| Formula | System | Functional | Isotropic ¹⁷O hyperfine coupling a [MHz] | Axial ¹⁷O hyperfine coupling b (A∥ = a + 2b) [MHz] | Quadrupole coupling eQVzz/h of ¹⁷O [MHz] | Field-gradient asymmetry η | Net spin on the atom (in its Voronoi cell) [electrons] | Net s spin on the atom (in its PAW sphere) [electrons] |
|---|---|---|---|---|---|---|---|---|
| rutile SnO2 | Ga_Sn–Va_O center, charge +2, spin 1/2, about Cs symmetry, nucleus: O with 1 Ga at 2.19 Å and 2 Sn at 2.20 to 2.21 Å, with the most spin | HSE | -53.3 | -132 | -13.2 | 0.20 | 0.905 | 0.013 |